First-principles data

Within r2SCAN, the (100) face of Ag2I4Te (I4/m, No. 87) (16.0 Å film) is found to have an ionization potential (IP) of 6.3 eV. Within sX-LDA, the (11-20) face of FrLuS2 (R-3m, No. 166) (6.0 Å film) is found to have an ionization potential (IP) of 4.2 eV.